First-principles data

| Compound | Case | Method | Si-As distance at the transition state (a bond that the reaction forms) [Å] | H-Si distance at the transition state (a bond that the reaction forms) [Å] | Si-H distance at the transition state (a bond that the reaction breaks) [Å] | Lower bound on the transition state's imaginary frequency [cm-1] |
|---|---|---|---|---|---|---|
| clean Si(001)-2×1 | reaction SiH3CH3(g) → SiH2CH3* + H* (dissociative adsorption; SiH2CH3 goes to the As atom and H to the Si atom) at the two atoms of one dimer (bare Si and bare As), 2.36 nm² cell | r²SCAN+rVV10 | 2.83 | 1.57 | 1.81 | 175 |